Calculations on the reaction O-H* + Hf(MeCp)2Me(OMe) → O-Hf(MeCp)2(OMe)* + CH4 (Hf(MeCp)2Me(OMe) = methoxo(methyl)bis(methylcyclopentadienyl)hafnium) at a full inhibitor layer of bis(dimethylamino)dimethylsilane (bound by SiMe2(NMe2)2 + H* → SiC4H12N* + C2H7N; 2.1 per nm²), less one molecule per cell, on amorphous SiO<sub>2</sub> with 4.1 OH/nm² (surface cell area 1.45 nm²) with r²SCAN+rVV10 (remark: one patch of a glass that a learned potential made; the reference layer relaxed to a lower form; the slab has a lower form) yield a H–C distance between the reacting atoms in the transition state of 1.50 angstrom, a Hf–O distance between the reacting atoms in the transition state of 2.36 angstrom, an O–H distance between the reacting atoms in the transition state of 1.11 angstrom and a Hf–C distance between the reacting atoms in the transition state of 2.49 angstrom.